compound, theory, remark, D_0 [eV]
gas-phase dissociation TeCl(OSiMe3) → Te(OSiMe3) + Cl, B2GP-PLYP-D3(BJ)//ωB97X-D3(BJ), not checked against measurements, 2.64
gas-phase dissociation ScEt2(OH) → ScEt2 + OH, ωB97M-V//ωB97X-D3(BJ), not checked against measurements, 5.68